Calculated properties

Task: estimate the MS-B86bl result for a (110)-oriented surface of scandium orthoniobate (C2/m, No. 12) (7.4 Å thick layer).
Answer: conduction band minimum below the vacuum level 2.83 eV

Q: What does HISS give for a (001)-oriented surface of Ge1 Hf1 O8 Ti2 (Immm, No. 71) (9.8 Å thick layer)?
A: The conduction band minimum below the vacuum level is 4.92 eV.

Task: estimate the r2SCAN+D3(BJ) result for the (001) surface of HfS2 (Fd-3m) (12.8 Å film).
Answer: conduction band minimum below the vacuum level 5.15 eV

Q: What does HSE06 hybrid DFT give for the (010) surface of In4PAs3 (Cm) (6.4 Å film)?
A: The conduction band minimum below the vacuum level is 4.29 eV.

Task: estimate the DFT (PBEsol) result for a (11-20)-oriented surface of disodium peroxide (P63/mmc, No. 194) (7.4 Å thick layer).
Answer: conduction band minimum below the vacuum level 1.14 eV

Task: estimate the r2SCAN+rVV10 result for iodine-site selenium in a sheet of strontium hydride iodide (1-in-8 replacement) (remark: doubtful).
Answer: conduction band minimum below the vacuum level 5.73 eV

Q: What does DFT (PBEsol) give for a (100)-oriented surface of ordered Sr0.5Ca0.5TiO3 (I-42m, No. 121) (5.4 Å thick layer)?
A: The conduction band minimum below the vacuum level is 2.39 eV.

Task: estimate the BEEF-vdW result for the (010) surface of MnGa2O4 (C2/m) (7.5 Å film) (remark: not the ground state).
Answer: conduction band minimum below the vacuum level 4.24 eV

Q: What does AM05 give for a (100)-oriented surface of Mg1 O3 Zn2 (Pmn21, No. 31) (9.7 Å thick layer)?
A: The conduction band minimum below the vacuum level is 3.58 eV.

Task: estimate the WC result for a 2D form of Cl2 Hf1 S2.
Answer: conduction band minimum below the vacuum level 4.36 eV

Q: What does DFT-LDA give for a (11-20)-oriented surface of Br1 Cs1 O3 (R3m, No. 160) (16.1 Å thick layer)?
A: The conduction band minimum below the vacuum level is 2.28 eV.

Q: What does r2SCAN meta-GGA give for a (010)-oriented surface of Cl1 H1 Ni1 O1 (R3m, No. 160) (9.7 Å thick layer)?
A: The conduction band minimum below the vacuum level is 4.89 eV.